Computed values

1. NbVO$_{5}$ (P2$_{1}$/m), (010) surface plane, 9.2 Å film: HSE06 hybrid DFT theoretical smallest direct gap 3.176 eV
2. Ca$_{3}$PBrCl$_{2}$ (P4/mmm): HSE06 hybrid DFT density 2.618 g/cm3, mean NN distance 2.848 Å, unit-cell parameter a 5.810 Å, c-axis length 5.676 Å, Br–neighbour distance averaged over the 4 closest atoms 2.905 Å, Cl–neighbour distance averaged over the 4 closest atoms 2.872 Å
3. BeHgZn2Te4 (I-4), Cd substituting for Zn (site 2 of 2), 1 in 10: r2SCAN meta-GGA unit-cell parameter a 6.133 Å, c-axis length 12.23 Å, mean dopant-site bond length (CN = 4) 2.826 Å, ΔV/V (per-atom volumes) 1.016 %
4. RaPo$_{3}$ (P4/mbm), (100) surface plane, 4.1 Å film: r²SCAN+SOC (remark: doubtful: it includes the strain energy of another functional's geometry) E$_{surf}$ 0.3 J/m²
5. NbNiSn (P6$_{3}$/mmc), neutral Sn-on-Nb antisite defect, 36-atom cell, from the pure elements: GGA-PBEsol E$_{f}$ 0.7 eV
6. HfTaC$_{2}$ (P4/nmm), (101) surface plane, 9.0 Å film: r2SCAN meta-GGA DOS near E$_{F}$ (about ±0.2 eV) 0.201 states/eV per atom
7. Ag$_{5}$Cu$_{4}$ (P-3m1), (10-11) surface plane, 9.5 Å film: SevenNet-0 (machine-learned potential) E$_{surf}$ 0.9 J/m²
8. CaLaRh$_{4}$In$_{2}$ (P-6m2), (11-20) surface plane, 9.1 Å film: GGA-PBEsol DOS near E$_{F}$ (about ±0.2 eV) 0.850 states/eV per atom
9. In$_{6}$N$_{2}$AsPSb$_{2}$ (Cm): PET-OMAD-S (machine-learned potential) G$_{H}$ 16.72 GPa, E$_{Hill}$ 45.84 GPa, maximum zone-centre phonon frequency ω$_{max}$ of the modelled cell 472.8 cm^-1, ΔE$_{mix}$ vs. P3m1 In$_{3}$NAsSb and P3m1 In$_{3}$NPSb 0.404 meV/atom, VRH Poisson's ratio 0.371, isotropic aggregate V$_{P}$ 3.708 km/s
10. Y2PdCuAl4 (Amm2), (010) surface, 10.6 Å film: AM05 (remark: doubtful: it includes the strain energy of another functional's geometry) E$_{surf}$ 1.7 J/m²
11. Zn$_{4}$Al$_{3}$ (P6$_{3}$/m), (0001) surface plane, 9.2 Å film: HSEsol DOS near E$_{F}$ (about ±0.2 eV) 0.299 states/eV per atom
12. TiAl8 (I4/mmm): EAM (force field) G$_{H}$ 42.68 GPa, E$_{Hill}$ 112.1 GPa, elastic stiffness coefficient c$_{11}$ 164.3 GPa, elastic stiffness coefficient c$_{12}$ 59.90 GPa, elastic stiffness coefficient c$_{13}$ 76.46 GPa, elastic stiffness coefficient c$_{33}$ 144.0 GPa
13. Ba$_{2}$AuO$_{2}$Br (R-3m), (11-20) surface plane, 6.4 Å film: r²SCAN+D4 EA 1.5 eV
14. Co$_{3}$Si (P6$_{3}$/mmc): PBEsol+DMFT maximum PM-phase persistent d-shell moment 0.267 μB, highest instantaneous on-site magnetic moment of the d electrons 1.434 μB
15. RhAlCl$_{6}$, freestanding sheet: r2SCAN meta-GGA unit-cell parameter a 5.977 Å, thickness between the outermost atoms 2.643 Å
16. Cu2SnBr6 (R-3), sheet, 2 layers: HSE06+D3 cleavage energy E$_{cl}$ 0.2 J/m²
17. ScAuSnS$_{2}$Se (Cmcm): vdW-DF3-opt1 theoretical largest energy gap near the Fermi level 0.372 eV, theoretical HOMO-LUMO energy gap ΔE$_{HL}$ 0.372 eV
18. Ca$_{2}$Rh$_{3}$As (R-3m), neutral missing Ca atom, 24-atom cell: GGA-PBEsol DOS near E$_{F}$ (about ±0.4 eV) 0.637 states/eV per atom
19. Pb$_{4}$MgSe$_{4}$S (I4): r2SCAN meta-GGA enthalpy of formation -0.8 eV per atom
20. trirutile MgBi$_{2}$O$_{6}$: HISS+SOC theoretical HOMO-LUMO energy gap ΔE$_{HL}$ 2.384 eV
21. ScZn$_{2}$ (P-62m), neutral missing Zn atom (next to 6 Sc and 3 Zn), 27-atom cell: HSE06 hybrid DFT DOS near E$_{F}$ (about ±0.4 eV) 0.449 states/eV per atom
22. PtAlIn$_{3}$Ga (I2$_{1}$2$_{1}$2$_{1}$): r2SCAN meta-GGA density 8.112 g/cm3, mean NN distance 2.686 Å, unit-cell parameter a 6.331 Å, unit cell dimension b 6.356 Å, c-axis length 12.95 Å, Al–neighbour distance averaged over the 10 closest atoms 3.010 Å
23. ScCoGe (P-62m), (10-10) surface plane, 11.0 Å film: r2SCAN meta-GGA work function 3.6 eV
24. Li$_{2}$MnBr$_{5}$ (Cm), Cd substitutional on Mn, 1 in 4: MGGAC total magnetization of the cell 3 μB, maximum spin magnetic moment on a single atom 3.959 μB